First-principles data

Within PET-OMat-S (machine-learned potential), B₄P₂AsSb [R3m, no. 160] is found to have a bulk modulus K of 129 GPa.
the tungsten molybdenum nitride W₃Mo₅N₈ [Cm, no. 8] (+1.5% strain applied along the [001] axis) was studied in DFT-PBE, where its a-axis lattice constant equals 9.904 Å, its unit-cell parameter b equals 5.717 Å, its c-axis lattice parameter equals 5.793 Å, its crystal density equals 11.58 g cm⁻³, its mean NN distance equals 2.167 Å and its min. Mo–1NN distance equals 2.149 Å.
Experiment gives SiC (3C, F-43m) at ambient pressure an electronic permittivity of 6.52 (index squared extrapolated to zero photon energy, refractive index extrapolation). Experiment gives SiC (α (4H or 6H)) at ambient pressure a size of the birefringence of 0.043 (single crystal, at 589 nm). Experiment gives SiC (β, F-43m) at ambient pressure a refractive index of 2.6264 (at 691 nm). Within PW91, beta-SiC (external pressure of 2.5 GPa) is found to have a mean clamped-ion dielectric constant of 6.932, an orientationally averaged refractive index in the long-wavelength limit of 2.633 and an extraordinary minus ordinary refractive index of 0.000.
Within DFT-PBEsol, the platinum cadmium sulfide PtCdS₂ [P4/mmm, no. 123] is found to have a lowest q = 0 optical phonon frequency ν_opt (minus sign if imaginary) of 46.62 cm-1.